* BaCdBi2 (I4/mmm), face: (0 0 1): a learned potential, on slabs that it relaxed and DFT didn't Wulff-averaged surface energy from slabs optimized by a machine learning interatomic potential without DFT relaxation 0.55 J/m², fractional contribution of the dominant facet family to the Wulff surface area, using MLFF-relaxed rather than DFT-relaxed slabs 38 %, Wulff shape flatness (MLIP-relaxed slabs, no DFT relaxation) 1, elongation of the equilibrium crystal shape from slabs relaxed with a machine-learned potential rather than DFT 1.03, sphericity of the equilibrium crystal shape from slabs relaxed with a machine-learning potential rather than DFT 0.96, {001} contribution to the surface area of the equilibrium crystal shape (ECS), from slabs optimized with an ML potential rather than DFT 1 %
* SrO2 (strontium peroxide) (I4/mmm): a learned potential, on slabs that it relaxed and DFT didn't Wulff-averaged surface energy from slabs optimized by a machine learning interatomic potential without DFT relaxation 0.53 J/m², fractional contribution of the dominant facet family to the Wulff surface area, using MLFF-relaxed rather than DFT-relaxed slabs 51 %, Wulff shape flatness (MLIP-relaxed slabs, no DFT relaxation) 1.921, elongation of the equilibrium crystal shape from slabs relaxed with a machine-learned potential rather than DFT 1, sphericity of the equilibrium crystal shape from slabs relaxed with a machine-learning potential rather than DFT 0.77
* C5N6 (P3221): a learned potential, on slabs that it relaxed and DFT didn't Wulff-averaged surface energy from slabs optimized by a machine learning interatomic potential without DFT relaxation 0.13 J/m², fractional contribution of the dominant facet family to the Wulff surface area, using MLFF-relaxed rather than DFT-relaxed slabs 35 %, Wulff shape flatness (MLIP-relaxed slabs, no DFT relaxation) 1, elongation of the equilibrium crystal shape from slabs relaxed with a machine-learned potential rather than DFT 1.27, sphericity of the equilibrium crystal shape from slabs relaxed with a machine-learning potential rather than DFT 0.944
* Fe4VTi5 (P4/mmm): a learned potential, on slabs that it relaxed and DFT didn't Wulff-averaged surface energy from slabs optimized by a machine learning interatomic potential without DFT relaxation 2.87 J/m², fractional contribution of the dominant facet family to the Wulff surface area, using MLFF-relaxed rather than DFT-relaxed slabs 22 %, Wulff shape flatness (MLIP-relaxed slabs, no DFT relaxation) 1.07, elongation of the equilibrium crystal shape from slabs relaxed with a machine-learned potential rather than DFT 1, sphericity of the equilibrium crystal shape from slabs relaxed with a machine-learning potential rather than DFT 0.97
* BiSc4S2 (Pnma): a learned potential, on slabs that it relaxed and DFT didn't Wulff-averaged surface energy from slabs optimized by a machine learning interatomic potential without DFT relaxation 1.06 J/m², fractional contribution of the dominant facet family to the Wulff surface area, using MLFF-relaxed rather than DFT-relaxed slabs 29 %, Wulff shape flatness (MLIP-relaxed slabs, no DFT relaxation) 1.141, elongation of the equilibrium crystal shape from slabs relaxed with a machine-learned potential rather than DFT 1.04, sphericity of the equilibrium crystal shape from slabs relaxed with a machine-learning potential rather than DFT 0.94
* BeGeP2 (I-42d), face: (1 1 0): a learned potential, on slabs that it relaxed and DFT didn't Wulff-averaged surface energy from slabs optimized by a machine learning interatomic potential without DFT relaxation 1.39 J/m², fractional contribution of the dominant facet family to the Wulff surface area, using MLFF-relaxed rather than DFT-relaxed slabs 32 %, Wulff shape flatness (MLIP-relaxed slabs, no DFT relaxation) 1, elongation of the equilibrium crystal shape from slabs relaxed with a machine-learned potential rather than DFT 1.05, sphericity of the equilibrium crystal shape from slabs relaxed with a machine-learning potential rather than DFT 0.96, {110} contribution to the surface area of the equilibrium crystal shape (ECS), from slabs optimized with an ML potential rather than DFT 23 %
* CoBi2O6 (P321): a learned potential, on slabs that it relaxed and DFT didn't Wulff-averaged surface energy from slabs optimized by a machine learning interatomic potential without DFT relaxation 0.99 J/m², fractional contribution of the dominant facet family to the Wulff surface area, using MLFF-relaxed rather than DFT-relaxed slabs 32 %, Wulff shape flatness (MLIP-relaxed slabs, no DFT relaxation) 1, elongation of the equilibrium crystal shape from slabs relaxed with a machine-learned potential rather than DFT 1.01, sphericity of the equilibrium crystal shape from slabs relaxed with a machine-learning potential rather than DFT 0.96
* Ir2CdO6 (P-31m), face: (0 0 1): a learned potential, on slabs that it relaxed and DFT didn't Wulff-averaged surface energy from slabs optimized by a machine learning interatomic potential without DFT relaxation 1.08 J/m², fractional contribution of the dominant facet family to the Wulff surface area, using MLFF-relaxed rather than DFT-relaxed slabs 62 %, Wulff shape flatness (MLIP-relaxed slabs, no DFT relaxation) 1.76, elongation of the equilibrium crystal shape from slabs relaxed with a machine-learned potential rather than DFT 1, sphericity of the equilibrium crystal shape from slabs relaxed with a machine-learning potential rather than DFT 0.89, {001} contribution to the surface area of the equilibrium crystal shape (ECS), from slabs optimized with an ML potential rather than DFT 16.4 %
* CaCu5-type Co5Y: a learned potential, on slabs that it relaxed and DFT didn't Wulff-averaged surface energy from slabs optimized by a machine learning interatomic potential without DFT relaxation 2.27 J/m², fractional contribution of the dominant facet family to the Wulff surface area, using MLFF-relaxed rather than DFT-relaxed slabs 24 %, Wulff shape flatness (MLIP-relaxed slabs, no DFT relaxation) 1, elongation of the equilibrium crystal shape from slabs relaxed with a machine-learned potential rather than DFT 1.103, sphericity of the equilibrium crystal shape from slabs relaxed with a machine-learning potential rather than DFT 0.98
* Ni2PbF9 (P321), face: (0 0 1): a learned potential, on slabs that it relaxed and DFT didn't Wulff-averaged surface energy from slabs optimized by a machine learning interatomic potential without DFT relaxation 0.61 J/m², fractional contribution of the dominant facet family to the Wulff surface area, using MLFF-relaxed rather than DFT-relaxed slabs 52 %, Wulff shape flatness (MLIP-relaxed slabs, no DFT relaxation) 1, elongation of the equilibrium crystal shape from slabs relaxed with a machine-learned potential rather than DFT 1.13, sphericity of the equilibrium crystal shape from slabs relaxed with a machine-learning potential rather than DFT 0.93, {001} contribution to the surface area of the equilibrium crystal shape (ECS), from slabs optimized with an ML potential rather than DFT 0.00 %
* V3CaO5 (Cmcm): a learned potential, on slabs that it relaxed and DFT didn't Wulff-averaged surface energy from slabs optimized by a machine learning interatomic potential without DFT relaxation 1.51 J/m², fractional contribution of the dominant facet family to the Wulff surface area, using MLFF-relaxed rather than DFT-relaxed slabs 37 %, Wulff shape flatness (MLIP-relaxed slabs, no DFT relaxation) 1.04, elongation of the equilibrium crystal shape from slabs relaxed with a machine-learned potential rather than DFT 1.12, sphericity of the equilibrium crystal shape from slabs relaxed with a machine-learning potential rather than DFT 0.91
* Cr3B4 (Immm): a learned potential, on slabs that it relaxed and DFT didn't Wulff-averaged surface energy from slabs optimized by a machine learning interatomic potential without DFT relaxation 2.85 J/m², fractional contribution of the dominant facet family to the Wulff surface area, using MLFF-relaxed rather than DFT-relaxed slabs 64 %, Wulff shape flatness (MLIP-relaxed slabs, no DFT relaxation) 1.038, elongation of the equilibrium crystal shape from slabs relaxed with a machine-learned potential rather than DFT 1.11, sphericity of the equilibrium crystal shape from slabs relaxed with a machine-learning potential rather than DFT 0.90
* β-potassium sulfate: a learned potential, on slabs that it relaxed and DFT didn't Wulff-averaged surface energy from slabs optimized by a machine learning interatomic potential without DFT relaxation 0.41 J/m², fractional contribution of the dominant facet family to the Wulff surface area, using MLFF-relaxed rather than DFT-relaxed slabs 24 %, Wulff shape flatness (MLIP-relaxed slabs, no DFT relaxation) 1.1, elongation of the equilibrium crystal shape from slabs relaxed with a machine-learned potential rather than DFT 1.01, sphericity of the equilibrium crystal shape from slabs relaxed with a machine-learning potential rather than DFT 0.958
* In3La5 (I4/mcm): a learned potential, on slabs that it relaxed and DFT didn't Wulff-averaged surface energy from slabs optimized by a machine learning interatomic potential without DFT relaxation 1.01 J/m², fractional contribution of the dominant facet family to the Wulff surface area, using MLFF-relaxed rather than DFT-relaxed slabs 36 %, Wulff shape flatness (MLIP-relaxed slabs, no DFT relaxation) 1.083, elongation of the equilibrium crystal shape from slabs relaxed with a machine-learned potential rather than DFT 1, sphericity of the equilibrium crystal shape from slabs relaxed with a machine-learning potential rather than DFT 0.98
* TaInS2 (P-6m2): a learned potential, on slabs that it relaxed and DFT didn't Wulff-averaged surface energy from slabs optimized by a machine learning interatomic potential without DFT relaxation 0.87 J/m², fractional contribution of the dominant facet family to the Wulff surface area, using MLFF-relaxed rather than DFT-relaxed slabs 33 %, Wulff shape flatness (MLIP-relaxed slabs, no DFT relaxation) 2.143, elongation of the equilibrium crystal shape from slabs relaxed with a machine-learned potential rather than DFT 1, sphericity of the equilibrium crystal shape from slabs relaxed with a machine-learning potential rather than DFT 0.88
* Ti2Si2O7 (C2/m): a learned potential, on slabs that it relaxed and DFT didn't Wulff-averaged surface energy from slabs optimized by a machine learning interatomic potential without DFT relaxation 1.19 J/m², fractional contribution of the dominant facet family to the Wulff surface area, using MLFF-relaxed rather than DFT-relaxed slabs 48 %, Wulff shape flatness (MLIP-relaxed slabs, no DFT relaxation) 1.31, elongation of the equilibrium crystal shape from slabs relaxed with a machine-learned potential rather than DFT 1.19, sphericity of the equilibrium crystal shape from slabs relaxed with a machine-learning potential rather than DFT 0.89
* K6OTe2 (Fm-3m): a learned potential, on slabs that it relaxed and DFT didn't Wulff-averaged surface energy from slabs optimized by a machine learning interatomic potential without DFT relaxation 0.20 J/m², fractional contribution of the dominant facet family to the Wulff surface area, using MLFF-relaxed rather than DFT-relaxed slabs 97 %, Wulff shape flatness (MLIP-relaxed slabs, no DFT relaxation) 1, elongation of the equilibrium crystal shape from slabs relaxed with a machine-learned potential rather than DFT 1, sphericity of the equilibrium crystal shape from slabs relaxed with a machine-learning potential rather than DFT 0.858
* Hf5Ge4 (Pnma): a learned potential, on slabs that it relaxed and DFT didn't Wulff-averaged surface energy from slabs optimized by a machine learning interatomic potential without DFT relaxation 1.979 J/m², fractional contribution of the dominant facet family to the Wulff surface area, using MLFF-relaxed rather than DFT-relaxed slabs 17 %, Wulff shape flatness (MLIP-relaxed slabs, no DFT relaxation) 1.07, elongation of the equilibrium crystal shape from slabs relaxed with a machine-learned potential rather than DFT 1, sphericity of the equilibrium crystal shape from slabs relaxed with a machine-learning potential rather than DFT 0.97
* purple bronze Mo6TlO17: a learned potential, on slabs that it relaxed and DFT didn't Wulff-averaged surface energy from slabs optimized by a machine learning interatomic potential without DFT relaxation 0.51 J/m², fractional contribution of the dominant facet family to the Wulff surface area, using MLFF-relaxed rather than DFT-relaxed slabs 47 %, Wulff shape flatness (MLIP-relaxed slabs, no DFT relaxation) 2.11, elongation of the equilibrium crystal shape from slabs relaxed with a machine-learned potential rather than DFT 1, sphericity of the equilibrium crystal shape from slabs relaxed with a machine-learning potential rather than DFT 0.80
* Bi2SnZn (I-42d), face: (0 0 1): a learned potential, on slabs that it relaxed and DFT didn't Wulff-averaged surface energy from slabs optimized by a machine learning interatomic potential without DFT relaxation 0.50 J/m², fractional contribution of the dominant facet family to the Wulff surface area, using MLFF-relaxed rather than DFT-relaxed slabs 23 %, Wulff shape flatness (MLIP-relaxed slabs, no DFT relaxation) 1.01, elongation of the equilibrium crystal shape from slabs relaxed with a machine-learned potential rather than DFT 1, sphericity of the equilibrium crystal shape from slabs relaxed with a machine-learning potential rather than DFT 0.98, {001} contribution to the surface area of the equilibrium crystal shape (ECS), from slabs optimized with an ML potential rather than DFT 0.00 %
* Al7Ti3 (C2/m): a learned potential, on slabs that it relaxed and DFT didn't Wulff-averaged surface energy from slabs optimized by a machine learning interatomic potential without DFT relaxation 1.68 J/m², fractional contribution of the dominant facet family to the Wulff surface area, using MLFF-relaxed rather than DFT-relaxed slabs 40 %, Wulff shape flatness (MLIP-relaxed slabs, no DFT relaxation) 1.01, elongation of the equilibrium crystal shape from slabs relaxed with a machine-learned potential rather than DFT 1.05, sphericity of the equilibrium crystal shape from slabs relaxed with a machine-learning potential rather than DFT 0.91
* Ga3Fe3Mn2 (Pmmm): a learned potential, on slabs that it relaxed and DFT didn't Wulff-averaged surface energy from slabs optimized by a machine learning interatomic potential without DFT relaxation 1.79 J/m², fractional contribution of the dominant facet family to the Wulff surface area, using MLFF-relaxed rather than DFT-relaxed slabs 52 %, Wulff shape flatness (MLIP-relaxed slabs, no DFT relaxation) 1.13, elongation of the equilibrium crystal shape from slabs relaxed with a machine-learned potential rather than DFT 1.04, sphericity of the equilibrium crystal shape from slabs relaxed with a machine-learning potential rather than DFT 0.94
* NiC8O2N6H12S2 (P21/c): a learned potential, on slabs that it relaxed and DFT didn't Wulff-averaged surface energy from slabs optimized by a machine learning interatomic potential without DFT relaxation 0.20 J/m², fractional contribution of the dominant facet family to the Wulff surface area, using MLFF-relaxed rather than DFT-relaxed slabs 37 %, Wulff shape flatness (MLIP-relaxed slabs, no DFT relaxation) 1.33, elongation of the equilibrium crystal shape from slabs relaxed with a machine-learned potential rather than DFT 1.03, sphericity of the equilibrium crystal shape from slabs relaxed with a machine-learning potential rather than DFT 0.89
* BiCoO5As (P-1): a learned potential, on slabs that it relaxed and DFT didn't Wulff-averaged surface energy from slabs optimized by a machine learning interatomic potential without DFT relaxation 0.75 J/m², fractional contribution of the dominant facet family to the Wulff surface area, using MLFF-relaxed rather than DFT-relaxed slabs 23 %, Wulff shape flatness (MLIP-relaxed slabs, no DFT relaxation) 1.367, elongation of the equilibrium crystal shape from slabs relaxed with a machine-learned potential rather than DFT 1.02, sphericity of the equilibrium crystal shape from slabs relaxed with a machine-learning potential rather than DFT 0.91